Q: What does r2SCAN + T-matrix and Boltzmann transport give for interstitial Ni in wurtzite AlN in P63mc (charge +2, 2 unpaired electrons, no free-carrier scattering, 1e20 defects/cm³, averaged over directions) (remark: this method missed its lab check on dopants that give free carriers; the defect's scattering is probably a little low; leaves out scattering by the defect's spin or reorientation)?
A: The lattice contribution to the thermal conductivity at 200 K is 230 W/m·K, the lattice contribution to the thermal conductivity at 400 K is 119 W/m·K and the lattice contribution to the thermal conductivity at 600 K is 84.3 W/m·K.

Task: estimate the r2SCAN + T-matrix and Boltzmann transport result for the K_{Ga} defect in zinc-blende AsGa in F-43m (charge -2, K relaxed off the site, no free-carrier scattering, 1e20 defects/cm³) (remark: this method missed its lab check on dopants that give free carriers; the defect's scattering is probably a little low; rough, as an atom is too loosely held to be harmonic).
Answer: lattice contribution to the thermal conductivity at 200 K 20.1 W/m·K, lattice contribution to the thermal conductivity at 400 K 12.8 W/m·K and lattice contribution to the thermal conductivity at 600 K 9.54 W/m·K

Task: estimate the r2SCAN + T-matrix and Boltzmann transport result for the F_{Si} defect in c-Si (neutral, 1 unpaired electron, F relaxed off the site, like an interstitial beside a vacancy, 1e20 defects/cm³) (remark: this method missed its lab check; leaves out scattering by the defect's spin or reorientation; rough, as its spin state depends on the k-points; rough, as an atom is too loosely held to be harmonic).
Answer: lattice contribution to the thermal conductivity at 200 K 64.2 W/m·K, lattice contribution to the thermal conductivity at 400 K 39.9 W/m·K and lattice contribution to the thermal conductivity at 600 K 30.2 W/m·K

Q: What does HSE06 (partly with r2SCAN force constants) + T-matrix and Boltzmann transport give for the Be_{B} defect in cubic BN in F-43m (charge -1, no free-carrier scattering, 1e20 defects/cm³) (remark: the same calculation in r2SCAN missed its lab check on dopants that give free carriers; the defect's scattering is probably a little low)?
A: The lattice contribution to the thermal conductivity at 200 K is 1570 W/m·K, the lattice contribution to the thermal conductivity at 400 K is 575 W/m·K and the lattice contribution to the thermal conductivity at 600 K is 414 W/m·K.